Calculations on the Y(Sn)–Y(Sn) pair in α-tin(II) oxide (defect charge of 0) with r2SCAN (remark: such values missed their lab check, which had only other elements) yield a Sn 3d XPS binding energy shift from the pristine host (initial-state approximation, one atom 1.8 Å away from the defect center) of -0.08 eV, a Sn 3d XPS binding energy shift from the pristine host (initial-state approximation, one atom 3.8 Å away from the defect center) of -0.05 eV, a Sn 3d XPS binding energy shift from the pristine host (initial-state approximation, one atom 4.5 Å away from the defect center) of -0.12 eV, a Sn 3d XPS binding energy shift from the pristine host (initial-state approximation, one atom 4.7 Å away from the defect center) of 0.15 eV and a Sn 3d XPS binding energy shift from the pristine host (initial-state approximation, one atom 5.2 Å away from the defect center) of -0.06 eV.